wurtzite AlN with Zn on 16.7% of the cation sites and Zr on 16.7% of the cation sites, stress-free, one quasi-random Al32Zn8Zr8N48 cell, lowest unconstrained path found for polarization reversal in 48 formula units / r2SCAN+rVV10 / volume per cation site (at the transition state): 22.90 Å³ / c/a ratio (at the transition state): 1.551 / calculated band gap (at the transition state): 1.97 eV
Sn-doped polar orthorhombic HfO2 (Pca2₁) with Sn on 25% of cation sites, σ = 0, Hf24Sn8O64 SQS (one configuration), homogeneous P reversal through Pbcm, O anions traversing the metal planes / r2SCAN+rVV10 / volume per cation site (at the transition state): 32.36 Å³ / calculated band gap (at the transition state): 3.65 eV
wurtzite GaN with Zn on 12.5% of the cation sites and Si on 12.5% of the cation sites, stress-free, one quasi-random Ga36Zn6Si6N48 cell, lowest unconstrained path found for polarization reversal in 48 formula units / r2SCAN+rVV10 / volume per cation site (at the transition state): 22.72 Å³ / c/a ratio (at the transition state): 1.647 / calculated band gap (at the transition state): 1.66 eV
wurtzite Al0.67Sc0.33N co-doped with Mg (2.08% of cation sites) and Ti (2.08% of cation sites), 0 GPa, one Al30Sc16TiMgN48 quasirandom supercell, spatially uniform +P to −P switching through P6_3/mmc / r2SCAN+rVV10 / volume per cation site (at the transition state): 22.18 Å³ / c/a ratio (at the transition state): 1.298 / calculated band gap (at the transition state): 1.98 eV
Sc-doped wurtzite AlN with Sc on 37.5% of cation sites, fully relaxed, single Al30Sc18N48 SQS / r2SCAN+rVV10 / volume per cation site: 23.32 Å³ / c/a ratio: 1.524 / mean internal parameter u: 0.3964
cation–anion codoped Pca2₁ Hf0.5Zr0.5O2 (Gd on 6.25% of cation sites, F on 3.12% of anion sites), σ = 0, Hf15Zr15Gd2O62F2 SQS (one configuration), homogeneous P reversal through Pbcm, O anions traversing the metal planes / r2SCAN+rVV10 (remark: 4f levels left out) / volume per cation site (at the transition state): 33.25 Å³ / calculated band gap (at the transition state): 4.69 eV
tetragonal (P42/nmc) HfO2 with uncompensated vacancies on 3.12% of the O sites, clamped to the polar phase's (111) plane at 0% biaxial strain, in its own lowest orientation, Hf32O62 cell / r2SCAN+rVV10 / volume per cation site: 32.97 Å³ / mean in-plane stress (positive if tensile): 0.7 GPa
tetragonal (P42/nmc) HfO2 with Si on 6.25% of the cation sites, clamped to the polar phase's (001) plane at -3% biaxial strain, in its own lowest orientation, one quasi-random Hf30Si2O64 cell / r2SCAN+rVV10 (remark: the tetragonal cell is distorted, and is tetragonal only on average) / volume per cation site: 32.46 Å³ / mean in-plane stress (positive if tensile): -7.6 GPa
Ba-doped polar orthorhombic Hf0.5Zr0.5O2 (Pca2₁) with Ba on 6.25% of cation sites and charge-compensating vacancies on 3.12% of O sites, (111) film, biaxial strain ε = -2%, one quasi-random cation arrangement in a Hf15Zr15Ba2O62 cell / r2SCAN+rVV10 / volume per cation site: 33.35 Å³ / mean polar displacement of the anions from their fluorite sites: 0.309 Å / mean in-plane stress (positive if tensile): -7.9 GPa
HfO2 in the tetragonal P42/nmc structure with Nd replacing 6.25% of the cations, charge-balanced by vacancies on 1.56% of the O sites, on a (111) polar-phase template at 0% epitaxial strain, in its own energetically favored orientation, one Hf30Nd2O63 quasirandom configuration / r2SCAN+rVV10 (remark: the tetragonal cell is distorted, and is tetragonal only on average) / volume per cation site: 33.59 Å³ / mean in-plane stress (positive if tensile): -0.1 GPa
vacancy-compensated Ca-doped ZrO2 in the antipolar Pbca structure, 3.12% Ca on cation sites, 1.56% V_O on O sites, on a (001) polar-phase template at -3% epitaxial strain, in its own energetically favored orientation, one Zr31CaO63 quasirandom configuration / r2SCAN+rVV10 / volume per cation site: 33.39 Å³ / mean in-plane stress (positive if tensile): -3.8 GPa
HfO2, antipolar o-phase (Pbca), Si on 3.12% of cation sites, 3.12% of O sites vacant and uncompensated, fully relaxed, single Hf31SiO62 SQS / r2SCAN+rVV10 / volume per cation site: 32.82 Å³
aluminum-doped o-HfO2 (Pbcn), dopant content 12.5% of cation sites, compensating oxygen-vacancy content 3.12% of oxygen sites, fully relaxed, single Hf28Al4O62 SQS / r2SCAN+rVV10 / volume per cation site: 35.29 Å³
polar o-HfO2 co-doped on the cation sublattice with Gd (6.25%) and Nb (6.25%), zero stress, single Hf28Gd2Nb2O64 SQS cell, homogeneous polarization switching with polar and spacer layers interchanged / r2SCAN+rVV10 (remark: another path to the same state is lower; 4f levels left out) / volume per cation site (at the transition state): 35.61 Å³ / calculated band gap (at the transition state): 3.96 eV
wurtzite AlN in which Ca replaces 2.08% of the cations and O replaces 2.08% of the anions, fully relaxed, single Al47CaN47O SQS / r2SCAN+rVV10 / volume per cation site: 20.96 Å³ / c/a ratio: 1.598 / mean internal parameter u: 0.3825
tetragonal P42/nmc phase of Hf0.5Zr0.5O2 with Si on 3.12% of the cation sublattice and charge-uncompensated vacancies on 3.12% of the O sublattice, fully relaxed, single Zr16Hf15SiO62 SQS / r2SCAN+rVV10 / volume per cation site: 32.99 Å³
Nd-doped wurtzite GaN with Nd on 8.33% of cation sites, fully relaxed, single Ga44Nd4N48 SQS / r2SCAN+rVV10 / volume per cation site: 23.83 Å³ / c/a ratio: 1.615 / mean internal parameter u: 0.3789
cation-anion co-doped Hf0.5Zr0.5O2 (La on 12.5% of metal sites, F on 6.25% of anion sites) in the antipolar orthorhombic Pbca phase, fully relaxed, single Hf14Zr14La4O60F4 SQS / r2SCAN+rVV10 / volume per cation site: 35.01 Å³
silicon-doped Pca2_1 ZrO2 (6.25% of cation sites) with the dopants filling neighbouring cation planes perpendicular to the polar c axis successively, no applied stress or strain, modeled with a Zr30Si2O64 cell / r2SCAN+rVV10 / volume per cation site: 33.82 Å³ / mean polar displacement of the anions from their fluorite sites: 0.252 Å
polar orthorhombic (Pca21) Hf0.5Zr0.5O2 with Y on 6.25% of the cation sites and compensating vacancies on 1.56% of the O sites, (111) film at 0% biaxial strain, one quasi-random Hf15Zr15Y2O63 cell, lowest unconstrained path found for polarization reversal in 32 formula units / r2SCAN+rVV10 / volume per cation site (at the transition state): 33.75 Å³ / calculated band gap (at the transition state): 4.19 eV
Sc-doped layered hexagonal GaN (41.7% of cation sites, layers held flat), in-plane cell vectors of the wurtzite phase's (0001) plane scaled by 0% biaxial strain, one special quasi-random Ga28Sc20N48 cell / r2SCAN+rVV10 / volume per cation site: 22.97 Å³ / c/a ratio: 1.433 / mean in-plane stress (positive if tensile): -20.2 GPa
Y-doped layered hexagonal GaN (33.3% of cation sites, layers held flat), in-plane cell vectors of the wurtzite phase's (0001) plane scaled by -2% biaxial strain, one special quasi-random Ga32Y16N48 cell / r2SCAN+rVV10 / volume per cation site: 27.01 Å³ / c/a ratio: 1.690 / mean in-plane stress (positive if tensile): -11.8 GPa
wurtzite GaN with Sc on 16.7% of the cation sites, with the dopants filling adjacent basal planes in turn, stress-free, Ga40Sc8N48 cell / r2SCAN+rVV10 / volume per cation site: 23.59 Å³ / c/a ratio: 1.621 / mean internal parameter u: 0.3783
centrosymmetric orthorhombic (Pbcn) HfO2 with Ce dopants on 9.38% of the metal sites, fully relaxed, single Hf29Ce3O64 SQS / r2SCAN+rVV10 / volume per cation site: 36.85 Å³